{"compound": "Cd4ZnSe2Te3", "space_group": "R3m", "system": "(11-20) surface, slab thickness = 4.4 Å", "method": "optPBE-vdW", "remark": "doubtful: it includes the strain energy of another functional's geometry", "surface energy [J/m²]": 0.28}
{"compound": "Ra2LuMoO6", "space_group": "Fm-3m", "system": "point defect Lu(Ra)⁰, 40-atom supercell", "method": "SOGGA", "density of states within about 0.4 eV of the Fermi level [states/eV per atom]": 0.423}
{"compound": "Mg2Cd2HgTe5", "space_group": "C2", "system": "point defect V(Te)⁰ (next to 2 Cd and 2 Mg), 30-atom supercell", "method": "r²SCAN", "mean outward shift of the defect site's first shell of neighbours [Å]": -0.162, "largest shift of a host atom [Å]": 0.904}
{"compound": "CuIn4AlO8", "space_group": "F-43m", "system": "point defect Cu(In)⁰, 28-atom supercell", "method": "HSE12", "net spin moment of the cell [μB]": 2.11, "largest spin moment on one atom [μB]": 0.816}
{"compound": "CuNiIrS4", "space_group": "Imma", "system": "point defect Co(Ni), on 1 of 4 sublattice sites", "method": "PBEsol+SOC", "density of states within about 0.4 eV of the Fermi level [states/eV per atom]": 0.516}
{"compound": "InAl3P4", "space_group": "Cm", "method": "PBEsol", "volume [Å³ per atom]": 21.6}
{"compound": "Cu4Al7NiO16", "space_group": "C222_1", "system": "middle dopant pair", "method": "r2SCAN+rVV10", "remark": "doubtful: it includes the strain energy of another functional's geometry", "interaction energy of the pair (negative for attraction) [eV]": 0.345}
{"compound": "Pb4CdSTe4", "space_group": "R-3m", "system": "(11-20) surface, slab thickness = 8.8 Å", "method": "HSE06", "calculated band gap [eV]": 1.59}
{"compound": "Au5Ag2Zn5", "space_group": "C2/m", "system": "point defect Co(Au) (next to 4 Ag, 2 Au and 6 Zn), on 1 of 15 sublattice sites", "method": "HSE06", "substitution energy [eV]": 0.32}
{"compound": "Mg6ZnO7", "space_group": "I4/mmm", "method": "r²SCAN", "lattice constant a [Å]": 2.976, "lattice constant c [Å]": 29.46}
{"compound": "TaV2Ga", "space_group": "P4/mmm", "system": "point defect Pb(Ga), on 1 of 8 sublattice sites", "method": "HSE06", "density of states within about 0.4 eV of the Fermi level [states/eV per atom]": 0.597}
{"compound": "BaPd4Bi2", "space_group": "P42/mnm", "system": "neutral Bi vacancy, 28-atom cell, from the pure elements", "method": "HSE06", "remark": "doubtful: it includes the strain energy of another functional's geometry", "defect formation energy [eV]": 1.37}
{"compound": "Hf3Ti2S4Se6", "system": "point defect V(Ti)⁰ (next to 4 S and 2 Se) in a sheet, 30-atom supercell", "method": "HSE06", "remark": "doubtful: the cell, or its vacuum, may be too small for this result", "calculated widest gap near the Fermi level [eV]": 1.030}
{"compound": "ScNi4As2", "space_group": "P42/mnm", "system": "(001) surface, 7.4 Å film", "method": "r²SCAN", "work function [eV]": 4.61}
{"compound": "RbAgH2Br4", "space_group": "I222", "system": "(1 0 0) surface, slab thickness = 9.2 Å", "method": "HISS", "calculated smallest direct gap [eV]": 4.047}
{"compound": "Sc4In3N7", "space_group": "R3", "system": "point defect O(N) (site 2 of 3), on 1 of 14 sublattice sites", "method": "TPSS", "remark": "doubtful: it includes the strain energy of another functional's geometry", "substitution energy [eV]": -2.08}
{"compound": "Pd2B", "space_group": "Pnnm", "system": "point defect Ag(Pd), on 1 of 16 sublattice sites", "method": "MACE-MPA-0 (machine-learned potential)", "substitution energy [eV]": 1.30}
{"compound": "Ba7F12Cl2", "space_group": "P-6", "system": "point defect V(Cl)⁰ (15-fold site), 42-atom supercell", "method": "HSE06", "mean outward shift of the defect site's first shell of neighbours [Å]": -0.005, "largest shift of a host atom [Å]": 0.008}
{"compound": "NpOSe", "space_group": "P4/nmm", "system": "point defect V(Np)⁰, 24-atom supercell", "method": "PBEsol", "mean outward shift of the defect site's first shell of neighbours [Å]": 0.174, "largest shift of a host atom [Å]": 0.174}
{"compound": "RbKMn2F6", "space_group": "I-42m", "method": "HSE06", "remark": "not the ground state", "largest spin moment on one atom [μB]": 4.652}
{"compound": "B20 PtAl", "method": "WC", "density of states within about 0.4 eV of the Fermi level [states/eV per atom]": 0.236}
{"compound": "AlGaGeO5", "space_group": "Cmc21", "method": "MACE-MPA-0+D3(BJ) (machine-learned potential)", "volume [Å³ per atom]": 10.4}
{"compound": "La3FeAl3Si2", "space_group": "P-62m", "method": "PBEsol", "energy of formation [eV per atom]": -0.55}
{"compound": "Sc4MoAl3", "space_group": "I4/mmm", "method": "r2SCAN+SOC", "density of states within about 0.4 eV of the Fermi level [states/eV per atom]": 0.591}